HSE06 hybrid DFT run on ferroelectric LiNbO3 (R3c), interstitial Mg, with the pure elements as reservoirs (remark: a lower state may be missing; the guest may have taken a host atom's site; not checked against measurements) finished: formation energy with the Fermi level at midgap = -4.13 eV, lowest-formation-energy charge state at midgap = 2 e, defect formation energy at the valence band maximum (q = +2) = -9.36 eV, defect formation energy at the valence band maximum (q = +1) = -4.75 eV
rev-vdW-DF2//r2SCAN+rVV10 run on Al(111) at a terrace loading of 0.9 H/nm², etch step *Al + *H → AlH(g) (the Al is an adatom, and takes H from the terrace), 1.10 nm² cell (remark: not checked against measurements; the saddle may be that of another motion) finished: ΔE‡ = 0.08 eV, reverse activation energy from the adsorbed products = 0.42 eV, highest overall barrier between any state and a later state, with the desorption step counted = 1.95 eV
r2SCAN+rVV10 run on polar Pca2₁ Hf₀.₅Zr₀.₅O₂ containing Sc on 6.25% of cation sites together with compensating O-site vacancies on 1.56% of O sites, (001) film at -2% biaxial strain, one quasi-random Hf15Zr15Sc2O63 cell, uniform polarization reversal with the polar and spacer layers swapping roles finished: V/N_cation at the transition state = 32.57 Å^3, calculated E_gap (at the transition state) = 4.28 eV
r2SCAN meta-GGA run on wurtzite AlN (P63mc), C on Al's site, in its lowest form at each charge (remark: not checked against measurements) finished: charge-state transition level (+1/0) referenced to the VBM = 3.21 eV, rate of change with pressure of ET − EV for the (+1/0) level = 37 meV/GPa, pressure coefficient of the energy separation from the (+1/0) level up to the CBM = 5 meV/GPa
RPBE//r2SCAN+rVV10 run on Ru(0001) slab, initially bare, with N surface coverage of 4.0 atoms per square nanometre, reaction 1/2 N2(g) → N(surface), 0.76 nm² cell (remark: r2SCAN+rVV10 missed its lab check) finished: coverage-averaged reaction energy, 0 → this coverage = -0.63 eV, mean ΔE_rxn from 1.3 nm⁻² up to this coverage = -0.55 eV
r2SCAN+rVV10 run on a 5-atom Rh cluster on fluorinated α-Al2O3(0001), with 15.3 bridging F per nm², lowest heaped or upright form finished: closest Rh···Rh contact within the cluster = 2.34 angstrom, distance to the nearest surface F atom = 2.54 angstrom, Bader net charge on the supported cluster (positive = electron-deficient) = 0.07 e, net spin magnetisation of the cluster by Hirshfeld partitioning = 4.9 μB, binding energy of the cluster to the surface, relative to the free cluster in the same frozen geometry (positive if bound) = 0.65 eV
scalar-relativistic r2SCAN run on neutral Hf atom interacting with a neutral Os atom in vacuum, lowest electronic state found, head-on collision, by centre-of-mass energy (remark: not checked against measurements; lacks spin-orbit coupling, which matters here) finished: r_min(E = 1 eV) = 1.674 angstrom, r_min(E = 3 eV) = 1.636 angstrom, r_min(E = 10 eV) = 1.540 angstrom, r_min(E = 30 eV) = 1.393 angstrom, r_min(E = 100 eV) = 1.184 angstrom
r2SCAN+rVV10 run on clean (110) surface of tungsten, reaction HfCp(NMe2)3 → Hf(C5H5)(NMe2)2* + NMe2* (HfCp(NMe2)3 = (cyclopentadienyl)tris(dimethylamido)hafnium) at a full inhibitor layer of pyridine (bound by pyridine → C5H4N* + ½ H2; 4.7 per nm²), less one molecule per cell,, 1.48 nm² cell (remark: not checked against measurements; a structure isn't fully relaxed; from a constrained structure, not a true saddle; the inhibitors move aside, over an unknown barrier) finished: ΔE‡ relative to the separated reactants = 2.18 eV, barrier height measured from the adsorbed state = 3.32 eV, change in transition-state energy due to the inhibitor (inhibited − uninhibited, most favorable site on each) = 5.15 eV